{"compound": "orthorhombic intermetallic SrNi5", "space_group": "No. 62", "system": "(001) face", "method": "r2SCAN", "surface energy [J/m²]": 1.41}
{"compound": "trigonal TeS", "space_group": "No. 152", "system": "(11-20) face", "method": "r2SCAN+D4", "surface energy [J/m²]": 0.19}
{"compound": "hexagonal ordered NiSe0.25S0.75", "space_group": "No. 187", "system": "(0001) face", "method": "r2SCAN", "surface energy [J/m²]": 0.88}
{"compound": "P3N5", "space_group": "Pna21", "system": "(310) surface", "method": "r2SCAN", "surface energy [J/m²]": 1.22}
{"compound": "CrTe2", "space_group": "Pa-3", "system": "(100) surface", "method": "r2SCAN", "surface energy [J/m²]": 0.34}
{"compound": "rhombohedral aluminum chromium oxide (AlCrO2)", "space_group": "No. 166", "system": "(01-15) face", "method": "r2SCAN", "surface energy [J/m²]": 1.66}
{"compound": "WO3", "space_group": "R3c", "system": "(10-10) surface", "method": "r2SCAN+rVV10", "surface energy [J/m²]": 0.88}
{"compound": "rock-salt VH", "space_group": "No. 225", "system": "(111) face", "method": "r2SCAN", "surface energy [J/m²]": 0.79}
{"compound": "α-KNO3", "space_group": "Pnma", "system": "(010) surface", "method": "r2SCAN+rVV10", "surface energy [J/m²]": 0.30}
{"compound": "Ta5CN4", "space_group": "P-6m2", "system": "(10-13) surface", "method": "r2SCAN", "surface energy [J/m²]": 3.03}
{"compound": "Zr3TaWN3", "space_group": "P4/nmm", "system": "(001) surface", "method": "r2SCAN", "surface energy [J/m²]": 1.50}
{"compound": "tetragonal intermetallic Ni3CuAl4", "space_group": "No. 123", "system": "(001) face, spin-restricted", "method": "r2SCAN", "surface energy [J/m²]": 1.82}
{"compound": "monoclinic intermetallic Th4CoPd14In", "space_group": "No. 12", "system": "(110) face", "method": "r2SCAN", "surface energy [J/m²]": 1.49}
{"compound": "orthorhombic manganese thorium nitride (MnTh2N3)", "space_group": "No. 71", "system": "(013) face", "method": "PBEsol", "surface energy [J/m²]": 1.60}
{"compound": "monoclinic CsMgCl3·6H2O", "space_group": "No. 15", "system": "(201) face", "method": "r2SCAN", "surface energy [J/m²]": 0.25}
{"compound": "tetragonal hafnium nickel germanide (Hf2Ni9Ge)", "space_group": "No. 123", "system": "(102) face, spin-restricted", "method": "r2SCAN", "surface energy [J/m²]": 2.59}
{"compound": "orthorhombic intermetallic BaPd5Bi3", "space_group": "No. 63", "system": "(010) face", "method": "r2SCAN", "surface energy [J/m²]": 0.69}
{"compound": "monoclinic strontium iron ruthenium oxide (Sr2FeRuO6)", "space_group": "No. 12", "system": "(10-1) face", "method": "r2SCAN", "remark": "may be polar", "surface energy [J/m²]": 1.35}
{"compound": "cubic rubidium cobalt ruthenium oxide (RbCo3Ru4O12)", "space_group": "No. 204", "system": "(110) face", "method": "r2SCAN", "surface energy [J/m²]": 1.28}
{"compound": "cubic intermetallic FeRu", "space_group": "No. 221", "system": "(221) face", "method": "r2SCAN", "surface energy [J/m²]": 2.89}
{"compound": "Fe2Ru2CuGa7", "space_group": "C2", "system": "(111) surface", "method": "r2SCAN", "surface energy [J/m²]": 1.24}
{"compound": "cubic intermetallic TiCo7", "space_group": "No. 225", "system": "(111) face", "method": "r2SCAN", "surface energy [J/m²]": 2.39}
{"compound": "tetragonal calcium manganese carbide (CaMn4C4)", "space_group": "No. 87", "system": "(100) face", "method": "r2SCAN", "surface energy [J/m²]": 1.56}
{"compound": "tetragonal mercury gallium tin arsenide (HgGa2SnAs4)", "space_group": "No. 82", "system": "(114) face", "method": "r2SCAN+rVV10", "surface energy [J/m²]": 0.75}